Calculated properties

With HSE06 on r2SCAN+rVV10 geometries, we obtain for an isolated slab with 8 metal-atom layers built from bulk P21/c HfO2 in the (011) orientation (before adsorption) (remark: not checked against measurements; the k-mesh can miss a band edge) an ionisation energy (mean of both faces) of 7.03 eV, an electron affinity averaged over both surfaces of 1.66 eV and a calculated VBM–CBM gap (counting any surface states) of 5.4 eV.